Simulation summary

| compound | space group | functional | remark | ΔH<sub>f</sub> [eV per atom] | observed |
|---|---|---|---|---|---|
| Au<sub>3</sub>Al | P6<sub>3</sub>/mmc | SCAN | doubtful: it includes the strain energy of another functional's geometry | -0.30 | - |
| YPdAgGe<sub>2</sub> | I-4m2 | PBEsol+SOC | doubtful: it includes the strain energy of another functional's geometry | -0.64 | - |
| In<sub>4</sub>Te<sub>3</sub>N | Pm-3m | r²SCAN | - | 0.23 | - |
| NbNi | P4/nmm | PBEsol | - | -0.16 | NbNi (phase not stated): formation enthalpy -45.2 kJ/mol, or -0.234 eV/atom |